formula & space group & theory & net magnetization [μ_B/atom] \\
\hline
EuZn2Si2 & Fmmm & PBEsol+D3(BJ)+U & 1.40 \\